intermediate in the aqueous cleavage of the Ga-O bond of GaF2(H2O)-OGa(OH)2(H2O) (a cluster model of Ga2O3) by H2O2 (keeping its O-O bond), 3 further explicit waters, etchant at 1 mol/L, a path on which the metal first binds the new group; at this point: with the bond whole and a new group other than water on the metal; ωB97M-V/SMD//B3LYP-D4; Ga(central)–O(leaving) Wiberg index 0.41; IAO partial charge of the central Ga 1.37 e; q_IAO(leaving O) -0.82 e
boron carbide (B₄C) (space group Cm), Tiᵢ; DFT-HSE06 (remark: a lower state may be missing; this method missed its lab check on levels); zero-phonon energy for hole capture at a centre of charge 0 1.94 eV; reorganization energy for hole capture by the q = 0 defect 0.73 eV; average phonon energy for hole capture in charge state 0 61 meV; classical hole capture barrier from the configuration coordinate diagram (initial charge 0) 0.51 eV; emission maximum assuming radiative hole capture by a center of charge 0 1.21 eV; emission linewidth at room temperature for hole capture by the 0 charge state 0.54 eV
In-Ta co-doped m-ZrO₂ (P21/c), 12.5 cat% In and 12.5 cat% Ta, 0 GPa, Zr₂₄In₄Ta₄O₆₄ quasirandom supercell, single configuration; r²SCAN+rVV10; CN_eff(O) 3.4; mean bond distance of O to its bonded neighbours 2.130 Å
4H-silicon carbide, Va(Si)–Oᵢ complex, 4H polytype, charge +1, spin 1/2, on the hexagonal site of Si, about Cs symmetry, nucleus: Si with 4 C at 1.84 to 1.89 Å, 1.84 Å from the atom with the most spin, mean of 3 alike; r²SCAN on HSE06 geometries (remark: a lower, rearranged state exists); Voronoi spin population of the atom 0.007 electrons
free-standing (101) slab of tetragonal (P42/nmc) ZrO₂ with 5 cation layers, indices based on a 3.6 × 3.6 × 5.2 Å unit cell, +3% in-plane biaxial strain, no adsorbates; one-shot HSE06 on r²SCAN+rVV10 orbitals and geometries (remark: not checked against measurements; it may have no barrier to the lower form; only metastable); surface energy (mean of both faces, relative to the equally strained crystal) 1.26 J m⁻²; total energy referenced to the zero-strain bulk monoclinic phase (space group P21/c) 517.4 meV per cation
baddeleyite-type hafnium oxide, Nb(Hf)–Hᵢ complex, C1 geometry, q = +1; PBEsol at r²SCAN's lattice; H–O bond length at the defect 1.001 Å; H···O distance from the defect H atom to the nearest acceptor it points toward 1.853 Å
amorphous Al2O3 with 7.2 OH per nm², reaction O-H* + MoO2Cl2 → O-MoO2Cl* + HCl at a full inhibitor layer of chlorotrimethylsilane (bound by SiMe3Cl + H* → SiC3H9* + HCl; 2.7 per nm²), less one molecule per cell,, 1.11 nm² cell, gas at 10 Pa; transition-state theory on r²SCAN+rVV10 (remark: not checked against measurements; one patch of a glass that a learned potential made; the slab has a lower form; with estimated vibrations); Arrhenius activation energy for reaction from the adsorbed state (400 °C) 1.10 eV; log10 of the pre-exponential factor for the reaction from the adsorbed state in s⁻¹ at 400 °C 13.2; decadic logarithm of the rate coefficient in s⁻¹ for reaction out of the adsorbed state at 400 °C 5.0; log10 of the backward rate constant (s⁻¹) at 400 °C 8.7; Arrhenius activation energy for product desorption into the gas phase at 400 °C 0.35 eV; log10 of the prefactor of desorption of the gaseous product in s⁻¹ at 400 °C 15.6
Sn_S point defect in suspended monolayer 1T-HfS₂; rev-vdW-DF2 (remark: a shallow level, mostly set by the cell's size; depends on the cell's size; such values missed their lab check); charge-state transition level (+/2+) referenced to the VBM 0.65 eV; charge-state transition level (+/2+) under the CBM 0.57 eV; Fermi-level position of the +2/+1 charge-state transition, with the vacuum level as zero -5.87 eV
rearranged form of α-cristobalite SiO2(101) with NH2, recoil ejection of O from the surface, 1.63 nm² slab at 0 K, O launched along the outward normal from 2.29 Å below the top atom, 2 bonds to substrate Si; r²SCAN+rVV10 on r²SCAN geometries (remark: not checked against measurements); single-point removal energy of neutral O with no geometry optimization 9.54 eV
gaseous Fe(PF3)5; ωB97M-V//PBE0-D3(BJ); ground-state spin multiplicity 1
one Au adatom on unsupported graphene with a four-atom hole (a C and its three first neighbours) whose 6 dangling bonds are each passivated by one H; rev-vdW-DF2 on r²SCAN+rVV10 geometries (remark: the same calculation in r2SCAN+rVV10 missed its lab check); binding energy at the most stable site, relative to the free atom (positive = bound) 1.37 eV; energy change from an adatom on the pristine sheet to the most stable site -1.00 eV
amorphous Ga₂O₃, Ga atom (neighbours O at 1.83, 1.86, 1.88 and 1.95 Å; nearest metal Ga at 3.00 Å; 1.92 Å from the defect) at an O vacancy (charge +2; the missing O was bonded to 4 Ga; nearest metals Ga at 1.9 Å, Ga at 2.1 Å, Ga at 2.4 Å, Ga at 2.6 Å and Ga at 3.1 Å); DFT-r2SCAN (remark: such values missed their lab check; a learned potential made the glass); ⁷¹Ga quadrupolar coupling constant C_Q -25.0 MHz; quadrupolar asymmetry parameter ηQ 0.67
an adlayer of NO on Mo(111), 1.2 nm² cell; r²SCAN+rVV10//rev-vdW-DF2 (remark: the surface itself rearranges; at best metastable in rev-vdW-DF2); E_ads per adsorbate at 11.6 nm⁻² (average, negative = bound) -3.02 eV; E_ads per adsorbate at 15.0 nm⁻² (average, negative = bound) -2.72 eV
dissociative electron attachment to gas-phase ZrH₂F₂ yielding F⁻ and ZrH₂F; PBE0-D3(BJ)//ωB97X-D3(BJ) (remark: not checked against measurements); Eth (thermochemical, 0 K) 3.55 eV
COOH surface species on tetragonal MoSi₂(110) with Mo and Si in the outermost layer; r²SCAN+rVV10//rev-vdW-DF2 (remark: the same calculation in rev-vdW-DF2 missed its lab check); formation energy w.r.t. H₂O(g) + CH₄(g) + H₂(g) 1.40 eV
clean (110) surface of tungsten, HfCl4 adsorbed on a full inhibitor layer of dichlorodimethylsilane (bound by SiMe2Cl2 → SiC2H6* + 2 Cl*; 2.0 per nm²), less one molecule per cell,, 1.48 nm² supercell; r²SCAN+rVV10 (remark: the inhibitors move aside, over an unknown barrier); shortest distance from the molecule's Cl to the surface's W 2.51 Å; shortest distance from the molecule's Hf to the surface's W 2.79 Å; precursor Hf height above the top non-hydrogen atom of the undisturbed layer -1.2 Å; Q_Bader(adsorbate) -0.71 e
the reaction acac* + N2H4* → Hacac* + NH2NH* on Ru(10-11), Hacac: acetylacetone (enol), acac: acetylacetonate; RPBE//rev-vdW-DF2 (remark: not checked against measurements); ΔE of reaction with adsorbates at infinite separation 0.01 eV
Cu₂O(100) with a bridging OH density of 5.6 nm⁻², as a model of the native oxide on Cu, inhibitor layer of butylphosphonic acid (bound by BuPO3H2 + OH* → PC4H10O3* + H2O), 1.43 nm² periodic slab, molecular surface concentration 0.7 nm⁻²; r²SCAN+rVV10; highest occupied state of the slab referenced to the vacuum level -3.94 eV; conduction-band edge of the slab with respect to the vacuum level -2.81 eV
InGaZnO₄ in a low-density amorphous state at 5.24 g/cm³, O atom (neighbours Zn at 1.97 Å (which has 4 O), Zn at 1.99 Å (4 O), In at 2.15 Å (4 O), In at 2.20 Å (6 O); 2.56 Å from the defect) at an O vacancy holding one H (charge +1; as H on metal; the missing O was bonded to 2 In and 1 Zn; nearest metals In at 2.0 Å, In at 2.1 Å, Zn at 2.2 Å, Zn at 3.1 Å and Ga at 3.2 Å); HSE06 on r²SCAN geometries (remark: such values missed their lab check; a learned potential made the glass); C_Q (e²qQ/h) of ¹⁷O 2.05 MHz; quadrupolar asymmetry parameter ηQ 0.73
intralayer S interstitial in freestanding monolayer 2H-WS₂ under 2% biaxial tensile strain; rev-vdW-DF2 (remark: the same atoms are lower as another defect; one charge is never the lowest in HSE06 (negative U); an unsure charge correction; such values missed their lab check); charge-state transition level (2−/−) referenced to the VBM 1.92 eV; charge-state transition level (2−/−) under the CBM -0.47 eV; Fermi-level position of the -1/-2 charge-state transition, with the vacuum level as zero -3.95 eV
gaseous SnOF⁺, singlet, cation of: fluorooxotin; ωB97M-V//ωB97X-D3(BJ) (remark: a ground state's spin is unsure); singlet–triplet splitting ΔEST (triplet minus singlet, no ZPE) 0.06 eV
Ti/Ag(111) (single adatom); DFT-PBEsol (remark: the same calculation in r2SCAN+rVV10 missed its lab check on barriers); ΔE_hop, easy direction 0.027 eV
aqueous cleavage of the Si-F bond of Si(OSiH3)2(OH)-F (a cluster model of fluorinated SiO2) by acid hydrolysis with H3O⁺, associative pathway, 3 additional explicit waters, etchant concentration 1 mol/L; ωB97M-V/SMD//B3LYP-D4 (remark: this method missed its lab check; probably too high, as the hydronium must stay beside the bond); activation free energy at 25 °C (largest rise from the reactants or any earlier minimum) 91.6 kJ/mol; log₁₀(k_TST/s⁻¹) per bond (25 °C, [etchant] = 1 M) -3.2; log10 of the dilute-limit bimolecular TST rate constant per bond in M⁻¹ s⁻¹ at 25 °C -3.2
gaseous MoSCl3⁻, triplet, anion of: trichlorosulfidomolybdenum; B2GP-PLYP-D3(BJ)//ωB97X-D3(BJ) (remark: the singlet is spin-contaminated, so the true gap is probably about twice this); ΔE(triplet → singlet) excluding zero-point energy 0.31 eV
CH₂CHI/Cu(111); optB88-vdW//rev-vdW-DF2 (remark: the same calculation in rev-vdW-DF2 missed its lab check on binding energies); adsorption Gibbs free energy ΔG_ads(T, p) at T = 200 °C and p = 10 Pa, harmonic approximation 0.57 eV; adsorption Gibbs free energy ΔG_ads(T, p) at T = 300 °C and p = 10 Pa, harmonic approximation 0.80 eV; adsorption Gibbs free energy ΔG_ads(T, p) at T = 400 °C and p = 10 Pa, harmonic approximation 1.04 eV
SiGe (space group F-43m), primary knock-on silicon atom, 11.9 eV PKA bonded to 4 Ge, 144-atom supercell, 0 K, recoil along [-1 1 0.2], 43° from the direction to a bonded neighbor, impact parameter 0.5 Å relative to the Si atom 3.9 Å ahead, single trajectory; r²SCAN molecular dynamics; PE at 36.31 fs, referenced to the perfect lattice 6.40 eV; PE at 55.95 fs, referenced to the perfect lattice 8.87 eV; PE at 83.05 fs, referenced to the perfect lattice 9.35 eV; PE at 122.8 fs, referenced to the perfect lattice 10.18 eV; PE at 187.38 fs, referenced to the perfect lattice 9.28 eV; PE at 276.81 fs, referenced to the perfect lattice 8.61 eV
calcium-doped cubic rocksalt GaN (12.5% of cation sites) with a compensating nitrogen deficiency of 4.17% of the N sites, 0 GPa, Ga₄₂Ca₆N₄₆ quasirandom supercell, single configuration; HSE06 on r²SCAN+rVV10 geometries (remark: this method missed its lab check); calculated energy gap (counting any defect levels) 2.18 eV
substitutional Mg at the Ir site 0.8 Å below the Si-terminated IrSi(011) surface, b < a < c setting, Mg relaxes off-site; RPBE on rescaled rev-vdW-DF2 geometries (remark: the same calculation in rev-vdW-DF2 missed its lab check on pure metals); substitutional energy of Mg at the Ir site (μ_Mg and μ_Ir from the pure solids) 0.36 eV; impurity segregation energy, E(this site) − E(same site type 3.5 Å deep) -0.26 eV
gaseous MoCl(PMe3)2⁺, quintet, cation of: chlorobis(trimethylphosphine)molybdenum; ωB97X-D3(BJ); charge on the Mo atom from Hirshfeld population analysis (HPA) 0.41 e; charge on the Cl atom from Hirshfeld population analysis (HPA) -0.26 e; least positive Hirshfeld charge on one trimethylphosphine ligand 0.39 e; most positive Hirshfeld charge on one trimethylphosphine ligand 0.46 e; Hirshfeld spin population on the Mo atom 3.48; Hirshfeld spin population on the Cl atom 0.16
gas-phase dissociative electron attachment e⁻ + SnMe(NMe2)3 → SnMe(NMe2)2 + NMe2⁻; ωB97M-V//ωB97X-D3(BJ) (remark: not checked against measurements); Eth (thermochemical, 0 K) 2.08 eV
amorphous In-Ga-Zn oxide (In:Ga:Zn = 4:1:1), O atom (bonded to 4 In; 3.36 Å from the defect) at an O vacancy holding one H (charge +1; as H on metal; the missing O was bonded to 3 In and 1 Ga; nearest metals In at 2.2 Å, In at 2.2 Å, In at 2.3 Å, Ga at 2.4 Å and In at 3.1 Å); DFT-r2SCAN (remark: such values missed their lab check; a learned potential made the glass); C_Q (e²qQ/h) of ¹⁷O 3.39 MHz; quadrupolar asymmetry parameter ηQ 0.34
H-passivated Si(111) (one H per top-layer Si) after substitution of Cl for H at 2.6 nm⁻², recoil ejection of Cl from the surface, topmost Cl, bonded to 1 surface Si atom, initial velocity along the outward normal, 1.15 nm² supercell, T = 0 K; r²SCAN+rVV10 on r²SCAN geometries (remark: the same calculation in r2SCAN missed its lab check on differences between elements' cohesive energies); single-point removal energy of neutral Cl with no geometry optimization 4.25 eV